Simulation summary

Q: What does r2SCAN+rVV10 give for initially bare W(110), after adsorbing 7.1 F per nm² (0.85 nm² cell) (remark: from a provisional projection)?
A: The arithmetic mean of the F-W ICOHP over added F atoms bonded to 2 W is -2.96 eV and the average F–W ICOBI of added F atoms coordinated to 2 W is 0.31.